Calculated properties

Q: What does PBEsol give for Mg substituting for In in Yb2Pd2In [P4/mbm] (1 in 6) (remark: doubtful)?
A: The density of states within about 0.4 eV of the Fermi level is 0.362 states/eV per atom.